Formula & Symmetry & Functional & Remark & Energy of mixing ΔE_mix (reference states: Hg4S3Te and Cd4S3Te, both in space group Pmn21) [meV per atom] \\
\hline
monoclinic Cd2Hg2S3Te & Pc & TM & doubtful: it includes the strain energy of another functional's geometry & 3.002 \\